Calculated properties

Task: estimate the r²SCAN+rVV10 result for tetragonal Cu5 Pd4 Rh1 in P4/mmm.
Answer: density of electronic states g(E) within roughly 0.4 eV on either side of the Fermi level 0.888 states/eV per atom, degree of spin polarisation around E_F -21.87 % and largest atomic spin magnetic moment 0.969 Bohr magnetons